DFT results

When Cs3GaTe4 (Imm2) is calculated with r²SCAN+rVV10, the g(EF) is 0.40 per eV per atom. When Y3Ru2Rh (Cmmm) is calculated with r2SCAN, the CIELAB lightness is 72, the color coordinate a* is 2, the CIELAB b* is 9 and the CIELAB chroma C* is 9. We ran r2SCAN on TaW4 (I4/m) and found that its mean net atomic charge of Ta from Bader analysis is 0.78 e and its mean net atomic charge of W from Bader analysis is -0.19 e. When Na3OBr (Pm-3m) is calculated with r2SCAN, the volume is 18.7 Å^3/atom. When Ca4PdN2 (Cmcm) is calculated with r2SCAN, the average electron effective mass is 0.69 m₀. We ran r²SCAN+rVV10 on C17H11NO (Pc) and found that its conduction-band density-of-states effective mass is 6.9 m₀, its conduction-band effective DOS at room temperature is 4.6e+20 cm^-3, its energy offset of the second conduction band from the first is 0.00 eV, its mh* is 3.7 m₀, its m*_DOS,h is 4.3 m₀ and its hole effective density of states (Nv) at room temperature is 2.2e+20 cm^-3. When La2Zn3Al6 (P-62m) is calculated with r2SCAN, the volume is 20.2 Å^3/atom. When ScAuAl4Ge2 (R-3m) is calculated with r2SCAN, the 3d orbital population per Sc atom (occupied states) is 1.8, the band center ε_3d − EF of occupied Sc states is -2.51 eV, the 5d orbital population per Au atom (occupied states) is 9.5, the band center ε_5d − EF of occupied Au states is -6.95 eV, the 3p orbital population per Al atom (occupied states) is 2.1 and the band center ε_3p − EF of occupied Al states is -4.66 eV. We ran r²SCAN+U on MnSn2O6 (P42/mnm) and found that its incompressibility is 216 GPa. When La3Mg2In4 (C2/m) is calculated with r2SCAN, the imaginary part of the interband dielectric function at 0.5 eV is 43, the imaginary part of the interband dielectric function at 0.75 eV is 29, the imaginary part of the interband dielectric function at 1 eV is 30, the imaginary part of the interband dielectric function at 1.25 eV is 25, the imaginary part of the interband dielectric function at 1.5 eV is 22 and the imaginary part of the interband dielectric function at 2 eV is 20. We ran r²SCAN+rVV10 on C10H12La2O16 (P21/c) and found that its stiffness coefficient c46 is -0.5 GPa. When LiOsO2F2 (P21/c) is calculated with r2SCAN, the net magnetic moment μ is 0.00 μ_B/atom. When La2W2C3 (P21/c) is calculated with r2SCAN, the D(EF) with spin-orbit interaction is 0.42 per eV per atom and the SOC-corrected cohesive energy is 6.79 eV/atom. We ran r2SCAN on Mg6RhAg2 (P-3m1) and found that its g(EF) is 0.36 per eV per atom. When Sr4CuAgN2 (Amm2) is calculated with r2SCAN, the Vzz(Cu) is -2.95 ×10²¹ V/m², the Cu-site field-gradient asymmetry parameter is 0.48, the unsigned quadrupole coupling constant (QCC) of Cu is 15.7 MHz, the Cu NQR frequency ν_NQR (highest line) is 8.14 MHz, the Vzz(Ag) is -6.27 ×10²¹ V/m² and the Ag-site field-gradient asymmetry parameter is 0.75. We ran r2SCAN on Cu2MnTe4 (Imma) and found that its mean net atomic charge of Cu from Bader analysis is 0.25 e, its mean net atomic charge of Mn from Bader analysis is 0.88 e and its mean net atomic charge of Te from Bader analysis is -0.34 e. When Ba2Sc2Bi2As (I4/mmm) is calculated with r²SCAN+rVV10, the Ba 5d partial density of states at the Fermi level per eV per Ba atom is 1.11, the Sc 3d partial density of states at the Fermi level per eV per Sc atom is 1.58, the Bi 6s partial density of states at the Fermi level per eV per Bi atom is 0.012, the Bi 6p partial density of states at the Fermi level per eV per Bi atom is 0.083, the As 4s partial density of states at the Fermi level per eV per As atom is 0.004 and the As 4p partial density of states at the Fermi level per eV per As atom is 0.090. We ran r²SCAN+rVV10 on TaBSe (R-3m) and found that its interband ε2 averaged over 800–2500 nm is 15. We ran r²SCAN+rVV10 on Y6BiAs2Te3 (C2/m) and found that its first-neighbor distance r(Y–As) is 2.83 angstrom, its first-neighbor distance r(Y–Bi) is 3.04 angstrom and its first-neighbor distance r(Y–Te) is 3.04 angstrom. We ran r2SCAN on MgNi3Si2 (P63/mmc) and found that its incompressibility is 136 GPa. When Ca3Cu2O5 (Immm) is calculated with r2SCAN, the conduction-band density-of-states effective mass is 7.8 m₀, the conduction-band effective DOS at room temperature is 5.4e+20 cm^-3, the splitting between the lowest CB and the next like-spin CB is 0.87 eV, the mh* is 1.1 m₀, the m*_DOS,h is 5.8 m₀ and the hole effective density of states (Nv) at room temperature is 3.5e+20 cm^-3. When Li3RhF6 (R-3) is calculated with r2SCAN, the average electron effective mass is 11.00 m₀. We ran r²SCAN + spin-orbit coupling on Ti3VSe6 (R-3) and found that its μ_orb of V (spins ∥ c) is -0.022 Bohr magnetons and its orbital moment of V for a-axis magnetisation is -0.013 Bohr magnetons. When RhPtAuIn (F-43m) is calculated with r2SCAN, the σ_abs/V for a small spherical nanoparticle in water at λ = 400–700 nm is 17 μm²/μm³ and the σ_abs/V for a small spherical nanoparticle in water at λ = 700–1350 nm is 5.4 μm²/μm³.